DFT results

- cubic VIrSn (F-43m): rSCAN atomic volume 18.4 Å³ per atom